{"compound": "ordered Sn₀.₅Si₀.₅O₂", "space_group": "F4̄3m, #216", "method": "LDA", "mean atomic volume [Å³ per atom]": 21.8}